DFT results

* ordered InAs0.8Sb0.2 (space group Cm): r²SCAN+D3(BJ)-ATM calculated energy of the lowest unoccupied state relative to the highest occupied state 0.000 eV
* WMo3STe7 (space group Cm), neutral Te vacancy (site 3 of 7), 24-atom cell: rVV10 calculated energy of the lowest unoccupied state relative to the highest occupied state 0.000 eV
* ordered In0.4Ga0.6As0.8Sb0.2 (space group F222), Mg atom occupying an In lattice site (MgIn), 1 in 6: LDA calculated energy of the lowest unoccupied state relative to the highest occupied state 0.000 eV
* ordered WSe0.5Te1.5 (space group P-3m1), As atom occupying a Se lattice site (AsSe), 1 in 8: DD-r²SCANH (remark: doubtful: the step to a band edge, which was taken from another method's bands, may not hold here) calculated energy of the lowest unoccupied state relative to the highest occupied state 0.000 eV
* Rb2PbO3 (space group Pnma), Ga atom occupying a Pb lattice site (GaPb), 1 in 4: DD-RSH-CAM calculated energy of the lowest unoccupied state relative to the highest occupied state 3.799 eV, total spin magnetic moment of the cell 1 Bohr magnetons, largest atomic spin magnetic moment 0.850 Bohr magnetons
* stannite-type Cu2ZnGeTe4, Ir atom occupying a Cu lattice site (IrCu), 1 in 8: r²SCAN+D3(BJ)-ATM calculated energy of the lowest unoccupied state relative to the highest occupied state 0.000 eV
* Tl3TiOF5 (space group P1), neutral Tl monovacancy (VTl) (site 3 of 3), 30-atom cell: DD-RSH-CAM calculated energy of the lowest unoccupied state relative to the highest occupied state 3.172 eV, total spin magnetic moment of the cell 1 Bohr magnetons, largest atomic spin magnetic moment 0.318 Bohr magnetons
* tavorite LiFeSO4F (space group P-1): HSE06 calculated energy of the lowest unoccupied state relative to the highest occupied state 4.145 eV, largest atomic spin magnetic moment 3.587 Bohr magnetons
* magnesium aluminium oxide (space group I4_1/amd), Te atom occupying an Al lattice site (TeAl), 1 in 8: r²SCAN calculated energy of the lowest unoccupied state relative to the highest occupied state 1.020 eV
* Fr2MgS2 (space group Ibam), Sb atom occupying a S lattice site (SbS), 1 in 12: DD-r²SCANH calculated energy of the lowest unoccupied state relative to the highest occupied state 2.254 eV, total spin magnetic moment of the cell 1 Bohr magnetons, largest atomic spin magnetic moment 0.492 Bohr magnetons
* In3GaAl3As7 (space group Imm2), neutral Al vacancy (site 2 of 3), 28-atom cell: LDA calculated energy of the lowest unoccupied state relative to the highest occupied state 0.000 eV
* In2GaAl3Sb6 (space group P-4m2), neutral Sb monovacancy (VSb) (site 1 of 3), 24-atom cell: HSE06 calculated energy of the lowest unoccupied state relative to the highest occupied state 0.000 eV